Simulation summary

crystal	space group	case	method	result
ordered ZnSe$_{0.125}$Te$_{0.875}$	Pmm2, No. 25	+3.6% shear strain between [100] and [001]	HSE06	theoretical smallest direct gap 1.882 eV; median energy of the optical transitions 5.426 eV
TaTl$_{2}$SCl$_{5}$	I4mm, No. 107	-	HSE06	theoretical smallest direct gap 3.475 eV; hole mass (harmonic mean over directions) 0.853 m_e